DFT results

chlorine at the Σ3 (111) coherent twin boundary with a [1-10] tilt axis in fcc copper, substitutional solute on the Cu site, 1.51 atoms nm⁻² | DFT (r2SCAN) (remark: the solute's site lies off the boundary plane) | nearest-neighbour Cl–Cu spacing (minimum) 2.57 angstrom | net atomic charge of the Cl solute from Bader analysis -0.60 e | dilation normal to the GB plane relative to the clean GB 0.08 angstrom